crystal  symmetry  system  method  remark  surface energy γ [J/m^2]
ZrTiAs$_{2}$  P-3m1  (11-20) face, 9.2 Å thick film  SG4  doubtful: it includes the strain energy of another functional's geometry  1.7
YGeS  P4/nmm  (101) face, 6.9 Å thick film  DFT (r2SCAN)  -  0.8
BaThSb2  R-3m  (11-20) surface, 11.5 Å film  DFT (r2SCAN)  -  0.9
Cd$_{5}$S$_{3}$Te$_{2}$  Imm2  (100) face, 8.6 Å thick film  hybrid DFT (HSE06)  -  0.3
V$_{4}$Cr  R-3m  (10-11) face, 13.8 Å thick film  DFT (LDA)  doubtful: it includes the strain energy of another functional's geometry  3.2
Ga$_{2}$AlB$_{2}$As$_{5}$  R3m  (11-20) face, 3.7 Å thick film  DFT (PBEsol)  -  0.5
W$_{2}$PtPd$_{3}$  Pmm2  (110) face, 9.0 Å thick film  EAM (force field)  -  1.8
CaNbO$_{3}$  Pnma  (001) face, 5.5 Å thick film  mBEEF  doubtful: it includes the strain energy of another functional's geometry  1.1
Cs2Pb2STe2  C2/m  (010) surface, 5.2 Å film  hybrid DFT (HSE06)  -  0.1
RbMgSb  P4/nmm  (100) surface, 7.3 Å film  r2SCAN+D3(BJ)  doubtful: it includes the strain energy of another functional's geometry  0.6
FePt$_{3}$  P6$_{3}$/mmc  (10-11) face, 9.7 Å thick film  hybrid DFT (HSE06)  doubtful: it includes the strain energy of another functional's geometry  2.0
MgZn2N2  P-3m1  (10-11) surface, 12.8 Å film  DFT (PBEsol)  -  1.1